Within r²SCAN, PtNa2 (space group I4/mcm, #140) is found to have a volume of 22.8 A^3/atom.

Within r²SCAN, MgTeO4 (space group P21/c, #14) is found to have a largest principal effective mass of holes of 3.036 mₑ and a vertical energy spacing from the valence band edge to the next band below of 0.30 eV.

Within DD-RSH-CAM, MgLi4P2 (space group R3m, #160) is found to have a calculated band gap of 2.26 eV.

LiRaF3 (space group P63/mmc) was studied in r²SCAN, where its ρ equals 7.11 g/cm3, its energy above the convex hull of competing phases equals -21 meV atom⁻¹ and its atomisation energy per atom equals 4.87 eV atom⁻¹.

Ge2TeI2 (space group R3m, #160) was studied in r²SCAN, where its clamped-ion dielectric permittivity ε(∞) equals 11.49.

Li5Pt3B (space group P-62m) was studied in r²SCAN, where its lowest of the three principal plasma energies equals 2.48 eV, its solar absorptance of a flat surface equals 50 %, its −Re(ε)/Im(ε) at a wavelength of 633 nm equals 0.00, its reflectance R at λ = 633 nm equals 46 %, its T_vis (daylight, 10 nm thick film) equals 27 % and its difference in reflectivity between polarization directions at a wavelength of 633 nm equals 3 points.

Rh2BaB2 (space group I4/mmm, #139) (wavelength: 633, thickness: 10) was studied in PBEsol, from the optical spectrum, where its Drude plasma frequency equals 3.21 eV.

ScGa2O6H3 (space group Cm, #8) was studied in r²SCAN+rVV10, where its ρ equals 4.23 g/cm3, its energy above the convex hull of competing phases equals 64 meV atom⁻¹ and its atomisation energy per atom equals 4.94 eV atom⁻¹.

Within r²SCAN, ZrSrN2 (space group P4/mmm, #123) (remark: the magnetic order is undecided) is found to have a magnetic moment of 0.17 μB/atom.

Within strained cells' stresses (r²SCAN), GaKSbH (space group P3m1, #156) (temperature: 300, bands: hse06, carriers: electrons, doping: 19) is found to have a longitudinal modulus C_L as entered in AMSET of 54 GPa.

AlSr2SbO6 (space group I4/mmm, #139) was studied in r²SCAN, where its ρ equals 5.92 g/cm3, its energy above the convex hull of competing phases equals 16 meV atom⁻¹ and its atomisation energy per atom equals 5.45 eV atom⁻¹.

Within r²SCAN, HfUC2 (space group R-3m, #166) is found to have a volume of 13.9 A^3/atom.

Within r²SCAN+rVV10, RbMgI3 (space group R-3) is found to have a bulk modulus K of 17 GPa.

Within AMSET (r²SCAN's bands fitted to HSE06's, with spin-orbit coupling), Be2GeO4 (space group P21/c) (temperature: 300, bands: hse06, carriers: electrons, doping: 19) is found to have an n-type carrier mobility at 300 K computed with AMSET of 190 cm²/(V s), an electron drift mobility along the second-best axis at T = 300 K from AMSET of 200 cm²/(V s), a POP share of the total electron scattering rate at 300 K (pure crystal) of 94 %, an intrinsic electron–polar-phonon scattering rate at 300 K of 17.2 per ps, an AMSET-calculated mobility at 300 K for an electron concentration of 10¹⁹ cm⁻³ of 67 cm²/(V s) and an electrical conductivity at an electron concentration of 10¹⁹ cm⁻³ and 300 K (AMSET) of 108 S/cm.

YCaH4 (space group P4/mmm, #123) was studied in r²SCAN, where its formation energy per atom equals -0.70 eV atom⁻¹.

Mo2Se (space group P4/nmm, #129) was studied in r²SCAN+rVV10, where its magnetic moment equals 0.00 μB/atom.